Simulation summary

Sc3Cu2Ga4 [C2/m]
functional: DFT-r2SCAN
unscreened plasma energy of the conduction electrons: 3.67 eV
minimum Drude plasma frequency over polarization directions: 3.28 eV
lowest bulk plasmon energy: 14.25 eV
quasi-static Q$_{LSPR}$ (−ε$_1$/ε$_2$) at 633 nm: 0.16
solar-weighted absorptance of an optically thick sample: 45 %
visible light transmittance of a 10 nm film: 33 %